Computed values

HSE predicts that a neutral N interstitial in Ta4W3Ru [Pmmm] (32-atom cell) has a density of states N(E) averaged over approximately EF ± 0.4 eV of 0.382 states/eV per atom.